Calculated properties

AM05 predicts that SrPdP$_6$ (space group No. 12) has an energy of formation of -0.41 eV per atom.